{"compound": "TaNi6In", "space_group": "P4/mmm, tetragonal", "method": "HSE", "remark": "without LO-TO splitting", "highest optical phonon frequency at Γ [cm⁻¹]": 262}
{"compound": "LaIrRh", "space_group": "Imma", "method": "MACE-MPA-0 (machine-learned potential)", "ΔHf [eV/atom]": -0.72}